DFT results

| formula | symmetry | system | method | remark | result |
|---|---|---|---|---|---|
| RbC2N2Br | C2/m | -0.75% biaxial strain in the (001) plane | WC | - | total energy per atom referenced to zero strain 0.196 meV atom⁻¹; average in-plane normal stress (+ tensile, − compressive) -0.067 GPa |
| Ga5P2As2Sb | R3m | +1% biaxial strain in the (10-10) plane | DFT-PBEsol | without LO-TO splitting | highest optical phonon frequency at Γ 351 cm-1 |